First-principles data

HfBr2 adsorbed on Si-terminated HfSi(210) (axes b < c < a) was studied in rev-vdW-DF2, where its nearest-neighbour Hf_ads–Si_surf distance equals 2.55 Å, its shortest Hf(adsorbate)–Hf(surface) bond length equals 3.06 Å, its nearest-neighbour Br_ads–Hf_surf distance equals 2.84 Å and its longest Hf-Br bond length in the adsorbate equals 2.59 Å.